Simulation summary

Task: estimate the r2SCAN+rVV10 with HSE06 band edges result for Mg1 Se1 Te1 Zn1 [R3m, No. 160].
Answer: p type limit above valence band -0.36 eV and n type limit below conduction band 0.26 eV

Task: estimate the r2SCAN result for a Ba1 Co1 Mn1 O5 Y1(100) slab [Pm, No. 6] (CoMnO3 termination above BaYO2).
Answer: work function 4.86 eV

Task: estimate the r2SCAN result for the Y_Hf-Mg_Hf complex in o-HfO2 [Pca21, No. 29].
Answer: binding energy (positive if they attract) (Mg_Hf(-2) + Y_Hf(-1) → Mg_Hf–Y_Hf(-3)) -0.25 eV

Task: estimate the HSE06 result for an Ag1 Cu2 P1 S4(101) slab [I-42m, No. 121] (half a plane of Ag termination above S, from the bulk band edges).
Answer: electron affinity 3.03 eV

Task: estimate the HSE06 result for a Se_As center in As4 Mg1 [P41212, No. 92] (site 8b at 0.02 0.9 0.13).
Answer: transition level above valence band (+1/0) 1.10 eV, transition level below conduction band (+1/0) 0.37 eV, transition level above valence band (0/-1) 1.43 eV and transition level below conduction band (0/-1) 0.04 eV

Task: estimate the r2SCAN with HSE06 band edges result for a N_O center in Hf1 O4 Zr1 [Cmmm, No. 65] (site 4g at 0.3 0 0).
Answer: emission width at 300 K (electron capture at charge 0) 0.66 eV

Q: What does HSE06 give for the (31-1) surface of Ca2Rh3O8 [C2/m] (ending in 2 O over Rh, from the bulk band edges)?
A: The ionization potential is 6.11 eV.

Q: What does DD-RSH-CAM give for a Pb_Bi center in Bi2 Br1 O4 Tb1 [P4/mmm, No. 123] (remark: 4f levels left out)?
A: The transition level above valence band (+1/0) is 0.58 eV, the transition level below conduction band (+1/0) is 2.26 eV, the transition level above valence band (0/-1) is 0.87 eV and the transition level below conduction band (0/-1) is 1.97 eV.

Task: estimate the r2SCAN+rVV10 result for a neutral Va_Ti center in Ba1 Se3 Ti1 [P63/mmc, No. 194] (Ti-rich) (remark: Another defect let the crystal relax to a form that is 11 meV per atom lower, so the crystal is unstable at 0 K, and these numbers are for the undistorted form).
Answer: unrelaxed formation energy 6.39 eV and change of net moment 0.0 μB

Q: What does HSE06 give for the (101) surface of orthorhombic CsPbBr3 [Pnma] (ending in Br over Cs, from the bulk band edges)?
A: The electron affinity is 2.85 eV.

Task: estimate the r2SCAN+rVV10 result for a Cs1 H4 N1 O1(010) slab [P21/c, No. 14] (H termination above N, from the bulk band edges).
Answer: ionization potential 4.90 eV

Task: estimate the r2SCAN result for a dilute As solute in Co3NiSi8 [Pm-3m] (remark: it replaces Si; with a chemical potential of -0.3 eV for the replaced atom).
Answer: heat of solution from its element 0.57 eV

Task: estimate the HSE06 result for the Ca_Al-Ca_Al complex in alpha-Al2O3 (remark: the host may rearrange around Ca_Al–Ca_Al(+2); the host may rearrange around Ca_Al–Ca_Al(+1)).
Answer: transition level above valence band (+2/+1) 0.30 eV and transition level below conduction band (+2/+1) 7.81 eV

Task: estimate the r2SCAN+U result for the (001) surface of BaCaFeF7 [P2/c] (ending in 3 F over Ba, from the bulk band edges).
Answer: ionization potential 7.38 eV

Q: What does r2SCAN give for the (001) surface of Hf2Co2Ir2GaAl [P-4m2] (ending in half a plane of HfGa over CoIr)?
A: The work function is 3.43 eV.

Task: estimate the r2SCAN result for a Cs1 F2 N1 O4 S2(10-1) slab [P21/c, No. 14] (O termination above N, from the bulk band edges).
Answer: ionization potential 8.01 eV